| Formula | System | Method | Remark | Result |
|---|---|---|---|---|
| short-circuited Ru(0001)/wurtzite AlN(0001)/Ru(0001) capacitor | 8 cation planes thick, hcp Ru strained to fit the film, abrupt single-domain model, planes counted from the interface that the polarization points away from | r2SCAN+rVV10 | not checked against measurements | out-of-plane polar cation-anion offset in cation plane 7 0.59 Å; out-of-plane polar cation-anion offset in cation plane 8 0.63 Å |
| a shorted capacitor of wurtzite Al0.67Sc0.33N (0001) between Pt(001) electrodes | 8 cation planes thick, ordered alloy with zigzag chains of the rarer cation, fcc Pt strained to fit the film, abrupt single-domain model, planes counted from the interface that the polarization points away from | r2SCAN+rVV10 | not checked against measurements; the electrode is strained by up to 5.8% | out-of-plane polar cation-anion offset in cation plane 7 0.51 Å; out-of-plane polar cation-anion offset in cation plane 8 0.58 Å |
| a shorted capacitor of tetragonal (P4mm) PbTiO3 (001) between Pt(001) electrodes | 17 cation planes thick, ending in TiO2, at -1% biaxial strain, fcc Pt strained to fit the film, abrupt single-domain model, planes counted from the interface that the polarization points away from | r2SCAN+rVV10 | not checked against measurements | out-of-plane polar cation-anion offset in cation plane 7 0.40 Å; out-of-plane polar cation-anion offset in cation plane 8 0.55 Å; out-of-plane polar cation-anion offset in cation plane 9 0.39 Å; out-of-plane polar cation-anion offset in cation plane 10 0.55 Å; out-of-plane polar cation-anion offset in cation plane 11 0.39 Å; out-of-plane polar cation-anion offset in cation plane 12 0.55 Å |
| Cu(111)/w-Al0.67Sc0.33N(0001)/Cu(111) capacitor in short circuit | 8 cation planes thick, ordered alloy with zigzag chains of the rarer cation, fcc Cu strained to fit the film, abrupt single-domain model, planes counted from the interface that the polarization points away from | r2SCAN+rVV10 | not checked against measurements | out-of-plane polar cation-anion offset in cation plane 7 0.49 Å; out-of-plane polar cation-anion offset in cation plane 8 0.54 Å |
| a shorted capacitor of wurtzite AlN (0001) between Co-ended CoSi2(001) electrodes | 8 cation planes thick, fluorite-type CoSi2 strained to fit the film, abrupt single-domain model, planes counted from the interface that the polarization points away from | r2SCAN+rVV10 | not checked against measurements; an electrode reconstructed | out-of-plane polar cation-anion offset in cation plane 7 0.57 Å; out-of-plane polar cation-anion offset in cation plane 8 0.60 Å |
| wurtzite Al0.67Sc0.33N(0001) film sandwiched between Ti-terminated TiN(111) electrodes under short-circuit conditions | 8 cation planes thick, ordered alloy with zigzag chains of the rarer cation, rock-salt TiN strained to fit the film, single domain, with 1/3 N added for each outermost cation at its top interface, polarized toward the top interface, planes counted from the interface that the polarization points away from | r2SCAN+rVV10 | not checked against measurements; the electrode is strained by up to 5.6% | out-of-plane polar cation-anion offset in cation plane 7 0.52 Å; out-of-plane polar cation-anion offset in cation plane 8 0.57 Å |
| Ir(111)/w-ZnO(0001)/Ir(111) capacitor in short circuit | 8 cation planes thick, fcc Ir strained to fit the film, abrupt single-domain model, planes counted from the interface that the polarization points away from | r2SCAN+rVV10 | not checked against measurements | out-of-plane polar cation-anion offset in cation plane 7 0.65 Å; out-of-plane polar cation-anion offset in cation plane 8 0.72 Å |
| tetragonal P4mm BaTiO3(001) ferroelectric capacitor with Pt(001) electrodes under short-circuit boundary conditions | 13 cation planes thick, ending in TiO2, fcc Pt strained to fit the film, abrupt single-domain model, planes counted from the interface that the polarization points away from | r2SCAN+rVV10 | not checked against measurements | out-of-plane polar cation-anion offset in cation plane 7 0.09 Å; out-of-plane polar cation-anion offset in cation plane 8 0.07 Å; out-of-plane polar cation-anion offset in cation plane 9 0.08 Å; out-of-plane polar cation-anion offset in cation plane 10 0.06 Å; out-of-plane polar cation-anion offset in cation plane 11 0.07 Å; out-of-plane polar cation-anion offset in cation plane 12 0.05 Å |
| P4mm PbTiO3(001) slab between two SrO-terminated SrRuO3(001) electrodes held at the same potential | 17 cation planes thick, ending in TiO2, cubic perovskite SrRuO3 strained to fit the film, abrupt single-domain model, with Zr in place of all the outermost cations at its top interface, polarized toward the top interface, planes counted from the interface that the polarization points away from | r2SCAN+rVV10 | not checked against measurements | out-of-plane polar cation-anion offset in cation plane 7 0.23 Å; out-of-plane polar cation-anion offset in cation plane 8 0.28 Å; out-of-plane polar cation-anion offset in cation plane 9 0.23 Å; out-of-plane polar cation-anion offset in cation plane 10 0.28 Å; out-of-plane polar cation-anion offset in cation plane 11 0.23 Å; out-of-plane polar cation-anion offset in cation plane 12 0.28 Å |
| tetragonal P4mm KNbO3(001) ferroelectric capacitor with Pt(001) electrodes under short-circuit boundary conditions | 17 cation planes thick, ending in NbO2, fcc Pt strained to fit the film, abrupt single-domain model, planes counted from the interface that the polarization points away from | r2SCAN+rVV10 | not checked against measurements | out-of-plane polar cation-anion offset in cation plane 7 0.13 Å; out-of-plane polar cation-anion offset in cation plane 8 0.08 Å; out-of-plane polar cation-anion offset in cation plane 9 0.13 Å; out-of-plane polar cation-anion offset in cation plane 10 0.07 Å; out-of-plane polar cation-anion offset in cation plane 11 0.12 Å; out-of-plane polar cation-anion offset in cation plane 12 0.07 Å |
| wurtzite Al0.75Sc0.25N(0001) film sandwiched between Ta-terminated TaC(111) electrodes under short-circuit conditions | 8 cation planes thick, ordered alloy with zigzag chains of the rarer cation, rock-salt TaC strained to fit the film, abrupt single-domain model, planes counted from the interface that the polarization points away from | r2SCAN+rVV10 | not checked against measurements | out-of-plane polar cation-anion offset in cation plane 7 0.53 Å; out-of-plane polar cation-anion offset in cation plane 8 0.51 Å |
| PbTiO3(001) thin-film capacitor (polar tetragonal P4mm phase) with Co-terminated CoAl(001) electrodes at zero bias (short circuit) | 17 cation planes thick, ending in TiO2, CsCl-type CoAl strained to fit the film, abrupt single-domain model, planes counted from the interface that the polarization points away from | r2SCAN+rVV10 | not checked against measurements | out-of-plane polar cation-anion offset in cation plane 7 0.27 Å; out-of-plane polar cation-anion offset in cation plane 8 0.35 Å; out-of-plane polar cation-anion offset in cation plane 9 0.27 Å; out-of-plane polar cation-anion offset in cation plane 10 0.35 Å; out-of-plane polar cation-anion offset in cation plane 11 0.27 Å; out-of-plane polar cation-anion offset in cation plane 12 0.35 Å |
| Mo(110)/w-AlN(0001)/Mo(110) capacitor in short circuit | 10 cation planes thick, bcc Mo strained to fit the film, abrupt single-domain model, planes counted from the interface that the polarization points away from | r2SCAN+rVV10 | not checked against measurements | out-of-plane polar cation-anion offset in cation plane 7 0.60 Å; out-of-plane polar cation-anion offset in cation plane 8 0.59 Å; out-of-plane polar cation-anion offset in cation plane 9 0.60 Å; out-of-plane polar cation-anion offset in cation plane 10 0.63 Å |
| wurtzite Al0.75Sc0.25N(0001) film sandwiched between Zr-terminated ZrN(111) electrodes under short-circuit conditions | 8 cation planes thick, ordered alloy with zigzag chains of the rarer cation, rock-salt ZrN strained to fit the film, abrupt single-domain model, planes counted from the interface that the polarization points away from | r2SCAN+rVV10 | not checked against measurements | out-of-plane polar cation-anion offset in cation plane 7 0.57 Å; out-of-plane polar cation-anion offset in cation plane 8 0.56 Å |
| a shorted capacitor of tetragonal (P4mm) PbTiO3 (001) between SrO-ended SrIrO3(001) electrodes | 17 cation planes thick, ending in TiO2, cubic perovskite SrIrO3 strained to fit the film, abrupt single-domain model, planes counted from the interface that the polarization points away from | r2SCAN+rVV10 | not checked against measurements | out-of-plane polar cation-anion offset in cation plane 7 0.20 Å; out-of-plane polar cation-anion offset in cation plane 8 0.24 Å; out-of-plane polar cation-anion offset in cation plane 9 0.20 Å; out-of-plane polar cation-anion offset in cation plane 10 0.24 Å; out-of-plane polar cation-anion offset in cation plane 11 0.20 Å; out-of-plane polar cation-anion offset in cation plane 12 0.24 Å |
| Pt(111)/w-GaN(0001)/Pt(111) capacitor in short circuit | 8 cation planes thick, fcc Pt strained to fit the film, abrupt single-domain model, planes counted from the interface that the polarization points away from | r2SCAN+rVV10 | not checked against measurements | out-of-plane polar cation-anion offset in cation plane 7 0.64 Å; out-of-plane polar cation-anion offset in cation plane 8 0.69 Å |
| P4mm BaTiO3(001) slab between two RuO2-terminated SrRuO3(001) electrodes held at the same potential | 17 cation planes thick, ending in BaO, at -2% biaxial strain, cubic perovskite SrRuO3 strained to fit the film, abrupt single-domain model, planes counted from the interface that the polarization points away from | r2SCAN+rVV10 | not checked against measurements | out-of-plane polar cation-anion offset in cation plane 7 0.13 Å; out-of-plane polar cation-anion offset in cation plane 8 0.15 Å; out-of-plane polar cation-anion offset in cation plane 9 0.13 Å; out-of-plane polar cation-anion offset in cation plane 10 0.15 Å; out-of-plane polar cation-anion offset in cation plane 11 0.13 Å; out-of-plane polar cation-anion offset in cation plane 12 0.15 Å |
| P4mm PbZr0.5Ti0.5O3(001) slab between two VO2-terminated SrVO3(001) electrodes held at the same potential | 17 cation planes thick, ending in PbO, ordered alloy, cubic perovskite SrVO3 strained to fit the film, abrupt single-domain model, planes counted from the interface that the polarization points away from | r2SCAN+rVV10 | not checked against measurements | out-of-plane polar cation-anion offset in cation plane 7 0.42 Å; out-of-plane polar cation-anion offset in cation plane 8 0.32 Å; out-of-plane polar cation-anion offset in cation plane 9 0.42 Å; out-of-plane polar cation-anion offset in cation plane 10 0.32 Å; out-of-plane polar cation-anion offset in cation plane 11 0.42 Å; out-of-plane polar cation-anion offset in cation plane 12 0.32 Å |
| a shorted capacitor of wurtzite AlN (0001) between RhAl(110) electrodes | 8 cation planes thick, CsCl-type RhAl strained to fit the film, abrupt single-domain model, planes counted from the interface that the polarization points away from | r2SCAN+rVV10 | not checked against measurements; the electrode is strained by up to 6.4% | out-of-plane polar cation-anion offset in cation plane 7 0.59 Å; out-of-plane polar cation-anion offset in cation plane 8 0.62 Å |